Simulation summary

- Sc2TaNbO8 in P1: DFT-r2SCAN (remark: doubtful: it includes the strain energy of another functional's geometry) mixing energy relative to ScTaO<sub>4</sub> and ScNbO<sub>4</sub> in the Pc structure 0.273 meV per atom